Calculations on Mn2PdPt5 (Pbam) with r²SCAN yield a formation energy from the elements of -0.5 eV/atom. Calculations on C11H16O3 (C2221) with r²SCAN+rVV10 yield a formation energy from the elements of -0.3 eV/atom. With r²SCAN+rVV10, we obtain for C9H9NO2 (P-1) a formation energy from the elements of -0.2 eV/atom. Calculations on CuZn11Mo12O48 (P1) with r²SCAN+U yield a formation energy from the elements of -1.9 eV/atom. Calculations on ZrTa2Tc3 (P4/mmm) with r²SCAN yield a formation energy from the elements of -0.5 eV/atom. Calculations on Cs2LiCdBr5 (Cmc21) with r²SCAN+rVV10 yield a formation energy from the elements of -1.6 eV/atom. Calculations on CeCuSbH (P3m1) with r²SCAN yield a formation energy from the elements of -0.8 eV/atom. With r²SCAN, we obtain for AgCd3Hf3F20 (P63/m) a formation energy from the elements of -3.2 eV/atom. With r²SCAN+U, we obtain for KCoCl3 (P63/mmc) a formation energy from the elements of -1.5 eV/atom. Calculations on ordered Hf0.5Ti0.5Zn3 (P-6m2) with r²SCAN yield a formation energy from the elements of -0.2 eV/atom. Calculations on Ni13Ga2 (P-1) with r²SCAN yield a formation energy from the elements of -0.1 eV/atom. With r²SCAN, we obtain for TiV3Ga2 (C2/m) a formation energy from the elements of -0.3 eV/atom. Calculations on ZnFe2Cl8 (C2/m) with r²SCAN+U+rVV10 yield a formation energy from the elements of -1.1 eV/atom. Calculations on Zr2NbPt (Ama2) with r²SCAN yield a formation energy from the elements of -0.6 eV/atom. Calculations on Cd2(CN2)F2 (C2/m) with r²SCAN yield a formation energy from the elements of -1.0 eV/atom. With r²SCAN, we obtain for CaPu(BO3)2 (R-3) a formation energy from the elements of -3.1 eV/atom.